Computed values

PBEsol run on Ga₂AlPAs₂ (Pm) finished: smallest first-neighbour distance of aluminum = 2.400 Å, maximum first-shell Al–neighbour separation r_max = 2.457 Å
PBEsol run on GaAl3P3As (Cm) finished: smallest first-neighbour distance of aluminum = 2.359 Å, maximum first-shell Al–neighbour separation r_max = 2.449 Å
PBE run on AgAuCu₃Al₅ intermetallic (Cm) finished: smallest first-neighbour distance of aluminum = 2.429 Å, maximum first-shell Al–neighbour separation r_max = 3.196 Å
PBEsol run on Al3AgSn (Cm) finished: smallest first-neighbour distance of aluminum = 2.712 Å, maximum first-shell Al–neighbour separation r_max = 3.320 Å
PBEsol run on Al₄AsSb₃ (Cm) finished: smallest first-neighbour distance of aluminum = 2.475 Å, maximum first-shell Al–neighbour separation r_max = 2.697 Å
PBEsol run on CoAl7 (P2/m) finished: smallest first-neighbour distance of aluminum = 2.560 Å, maximum first-shell Al–neighbour separation r_max = 2.952 Å
PBE run on Sc₃AlB₂N₆ (Cm) finished: smallest first-neighbour distance of aluminum = 1.825 Å, maximum first-shell Al–neighbour separation r_max = 1.895 Å
PBEsol run on yttrium scandium aluminum nitride (YSc₄AlN₆) (Pm) finished: smallest first-neighbour distance of aluminum = 2.101 Å, maximum first-shell Al–neighbour separation r_max = 2.163 Å
r2SCAN run on Al₆PAs₅ (Pm) finished: smallest first-neighbour distance of aluminum = 2.382 Å, maximum first-shell Al–neighbour separation r_max = 2.469 Å
PBE run on Ga2Al2NP3 (Pm) finished: smallest first-neighbour distance of aluminum = 1.952 Å, maximum first-shell Al–neighbour separation r_max = 2.302 Å
PBE run on θ-Al₂O₃ (C2/m) finished: smallest first-neighbour distance of aluminum = 1.771 Å, maximum first-shell Al–neighbour separation r_max = 2.022 Å